Simulation summary

compound & symmetry & case & method & nearest-neighbor Gd-N distance (charge state +1) [angstrom] & off-centre displacement of the Gd atom at charge +1 [angstrom] & nearest-neighbor Gd-N distance (charge state 0) [angstrom] & off-centre displacement of the Gd atom at charge 0 [angstrom] \\
\hline
Al7 In1 N8 & Cm, #8 & gadolinium atom occupying an aluminum lattice site (GdAl), chemically ordered alloy, 2a site, 4 N neighbors, mean bond length 1.91 Å & DD-RSH-CAM & 2.19 & 0.10 & 2.20 & 0.04 \\